First-principles data

According to PW91, Hf₂N₂S (Immm, No. 71) has a calculated band-gap energy of 2.11 eV.

According to WC, AgCuPdAl (F4̄3m, No. 216) has a calculated band-gap energy of 0.00 eV.

At the GGA-PBE level, MgZnSe₂ (R3̄m, No. 166) shows a calculated band-gap energy of 0.31 eV.

At the GGA-PBE level, Ti₃NbN₄ (Pm3̄m, No. 221) shows a calculated band-gap energy of 0.00 eV.

According to r²SCAN, rutile SnO₂ has a calculated band-gap energy of 1.70 eV. In the lab, SnO2 (P42/mnm) shows a band gap of 3.5 eV (n-type electrode).

According to HSE06@PBE, Zn₆S₅Se (P3m1, No. 156) ((0001) in-plane biaxial strain of +0.75%) has a calculated band-gap energy of 2.73 eV.

According to r²SCAN, Sc₄InN₅ (R3̄m, No. 166) ((0001) in-plane biaxial strain of +1.6%) has a calculated band-gap energy of 0.88 eV.

At the GGA-PBEsol level, RuCo2TiSi8 (Pmmm) shows a calculated band-gap energy of 0.00 eV.